* Pd3CuGa2 (P4/mmm), (101) surface, 11.7 Å film: DFT (PBEsol) WF 4.48 eV